DFT results

Compound, Symmetry, Case, Functional, Remark, Result
ICl, P21/c, -, r2SCAN+D3(BJ), -, theoretical lowest direct bandgap 2.082 eV
InMg5, P4/mmm, -, PBEsol, -, enthalpy of formation -0.03 eV per atom
Sr5MgS6, C2/m, -, HSE06, -, theoretical Eg 3.54 eV
BeCd2ZnTe4, R3m, -, PBEsol, -, V/N 29.5 Å^3/atom
Ca4TaNbN6, C2, -, HSE06, -, theoretical lowest direct bandgap 2.705 eV; directionally averaged hole effective mass (harmonic mean) 0.550 m_0; isotropic shear modulus μ (Hill approximation) 56.98 GPa; aggregate Young's modulus Y (VRH) 148.5 GPa; Hill-averaged Poisson ratio 0.304; polycrystalline longitudinal elastic wave velocity vl 6.563 km/s
Ge5Si3, R3m, [11-20] axis strained uniaxially by +2.4%, r²SCAN, -, total energy per atom referenced to zero strain 5.727 meV per atom; uniaxial stress σ (positive in tension) 3.474 GPa
PbO2, Fm-3m, -, LDA, -, average DOS within approximately ±0.2 eV of the Fermi level 0.246 states/eV per atom; average Fermi velocity 2.225 10⁵ m/s; ΔE relative to Pnnm 69.19 meV per atom
Mg2Hg2S3Se, P3m1, -, PET-OMat-S (machine-learned potential), -, V/N 25.9 Å^3/atom
MgTiSe3, R-3, same cell size and shape as MgSiSe3, r²SCAN, doubtful, average electronic part of the relative permittivity 14.06; static refractive index n(0) averaged over directions 3.750
MgZn2O3, P3m1, biaxially strained by +1% in the (0001) plane, LDA, -, V/N 11.4 Å^3/atom
HfSnS4, C2/c, -, r2SCAN+rVV10, -, volumetric mass density 5.120 g/cm^3; mean nearest-neighbour distance 2.528 Å; cell parameter a 11.90 Å; b-axis lattice constant 7.349 Å; c-axis length 6.311 Å; lattice angle β of the conventional cell 90.77 degrees
YbHgSn, P63mc, "+2% biaxial strain in the (0001) plane, other dimensions held", r²SCAN, doubtful, average DOS within approximately ±0.2 eV of the Fermi level 0.810 states/eV per atom
NbW3, Immm, under an applied pressure of 8 GPa, BLYP, -, lowest zone-center optical phonon frequency (negative if imaginary) 135.9 cm-1
ZrTiPd, P4/nmm, biaxially strained by +0.8% in the (001) plane, rev-vdW-DF2, -, average DOS within approximately ±0.2 eV of the Fermi level 0.806 states/eV per atom; total energy per atom referenced to zero strain 0.573 meV per atom; average in-plane stress (σxx + σyy)/2 (tensile > 0) 0.936 GPa
BaZrWO6, P312, -, PBEsol, -, directionally averaged hole effective mass (harmonic mean) 1.111 m_0; isotropic shear modulus μ (Hill approximation) 35.38 GPa; aggregate Young's modulus Y (VRH) 93.95 GPa; elastic modulus C11 203.2 GPa; elastic modulus C12 114.4 GPa
CaRu2GeAs, I4mm, "+1% biaxial strain in the (100) plane, other dimensions held", r²SCAN, -, mean nearest-neighbour distance 2.594 Å; minimum distance from Ge to its nearest neighbors 2.427 Å; distance from germanium to the furthest atom in its first coordination sphere 2.745 Å
Mn3PtAs, P-4m2, -, r²SCAN, -, average DOS within approximately ±0.4 eV of the Fermi level 0.407 states/eV per atom; largest normal-mode wavenumber at the simulation cell's Brillouin-zone center 291.9 cm-1; maximum atom-resolved spin moment 4.191 μB
MnRe3Ga4Si4, I4mm, "uniaxial [110] strain of +3%, laterally clamped", revPBE0, -, theoretical lowest direct bandgap 1.652 eV
Ag4PbSiS6, Cm, -, HSE06, -, directionally averaged hole effective mass (harmonic mean) 0.982 m_0; alloy formation enthalpy from the Cmc21 parent compounds Ag2PbS3 and Ag2SiS3 1.338 meV per atom
wolframite InNbO4, -, -, evGW0@r2SCAN, -, theoretical Eg 5.16 eV
SrPdCuZn, R3m, -, BLYP, -, theoretical Eg 0.00 eV
Mg2Pb2SeTe3, P-4m2, -, LDA, -, enthalpy of formation -0.45 eV per atom
Ga7P4As2Sb, R3m, -, r²SCAN, -, cell parameter a 3.965 Å; c-axis length 68.14 Å; volumetric mass density 4.744 g/cm^3; mean nearest-neighbour distance 2.396 Å
NaK2Rb2F5, C2/m, -, r²SCAN, -, enthalpy of formation -2.87 eV per atom
AlPbTe3, P-31m, -, LDA, -, average DOS within approximately ±0.2 eV of the Fermi level 0.619 states/eV per atom
K2BaSnI6, R3, [11-20] axis strained uniaxially by +0.8%, HSE06, -, lowest zone-center optical phonon frequency (negative if imaginary) 29.16 cm-1
MgZn2S3, P3m1, under an applied pressure of 1 GPa, HSE06, -, theoretical lowest direct bandgap 3.626 eV
La3YO, Pm-3m, at 0.5 GPa, HSE12s, -, average DOS within approximately ±0.2 eV of the Fermi level 0.753 states/eV per atom
CaNi4AsP2, P4/mmm, -, AM05, -, average DOS within approximately ±0.2 eV of the Fermi level 0.607 states/eV per atom
FeCo2AlC, P4/mmm, biaxially strained by -1% in the (100) plane, LDA, -, average DOS within approximately ±0.2 eV of the Fermi level 0.970 states/eV per atom; spin polarization ratio near the Fermi energy -10.25 %; maximum atom-resolved spin moment 0.123 μB
Si4C3Ge, Pmm2, biaxially strained by +1% in the (001) plane, HSE06, -, average DOS within approximately ±0.2 eV of the Fermi level 0.076 states/eV per atom; average in-plane stress (σxx + σyy)/2 (tensile > 0) 3.134 GPa
chalcopyrite AgTlSe2, -, -, PBEsol, -, enthalpy of formation -0.15 eV per atom